Calculated properties

1. cubic NaSbF₆ (Fm-3m), gap: HSE06, wavelength: 589, thickness: 500: r²SCAN with independent particles and HSE06's gap, at 589 nm refractive index at 589 nm, if that lies below the direct gap 1.33, birefringence at 589 nm, if that lies below the direct gap 0.000